First-principles data

Calculations on gaseous TiCl2(NH2)2⁺ (doublet, cation of: diamidodichlorotitanium) with ωB97X-D3(BJ) yield a N-Ti-N angle of 93 degrees.